Calculated properties

1. ordered Cd0.75Hg0.25S [Amm2, #38], biaxially strained by -1.5% in the (010) plane: DFT (PBEsol) directional harmonic mean hole mass ⟨1/mh*⟩⁻¹ 0.227 mₑ, median energy of optical transitions 4.881 eV, strain energy Es 3.200 meV atom⁻¹, ⟨σ∥⟩ (tension positive) -1.214 GPa
2. ordered Fr2MgSe1.5S0.5 [Cm, #8]: DFT (PBEsol) directional harmonic mean hole mass ⟨1/mh*⟩⁻¹ 1.263 mₑ
3. C20Br14N4 [P-1], at 3 GPa: r2SCAN+D3(BJ) (remark: doubtful) directional harmonic mean hole mass ⟨1/mh*⟩⁻¹ 1.745 mₑ
4. MgAl2HfO6 [P-3m1, #164]: rev-vdW-DF2 directional harmonic mean hole mass ⟨1/mh*⟩⁻¹ 1.568 mₑ, median energy of optical transitions 9.849 eV
5. GaB4N3P2 [R3m]: r2SCAN meta-GGA directional harmonic mean hole mass ⟨1/mh*⟩⁻¹ 0.384 mₑ, median energy of optical transitions 7.710 eV
6. SiC2N4 [Pn-3m], +1% biaxial strain in the (001) plane: HSE06 hybrid DFT (remark: doubtful) directional harmonic mean hole mass ⟨1/mh*⟩⁻¹ 0.842 mₑ
7. ordered KZr0.5Ti0.5O3 [Cm, #8], uniaxial [100] strain of +1.6%, laterally clamped: r2SCAN meta-GGA (remark: doubtful) directional harmonic mean hole mass ⟨1/mh*⟩⁻¹ 4.608 mₑ
8. SrAlGeH [P3m1], -1% biaxial strain in the (10-10) plane: DFT (PBEsol) directional harmonic mean hole mass ⟨1/mh*⟩⁻¹ 0.541 mₑ, strain energy Es 1.338 meV atom⁻¹, ⟨σ∥⟩ (tension positive) -1.103 GPa